Task: estimate the SevenNet-0 (machine-learned potential) result for a (10-10) slab of wurtzite MgO (P6_3mc) (8.6 Å thick layer).
Answer: E_surf 1.26 J/m²
Experimentally, MgO (Fm-3m) has a mean surface energy of 1 J/m² (298 K, in vacuum or inert gas).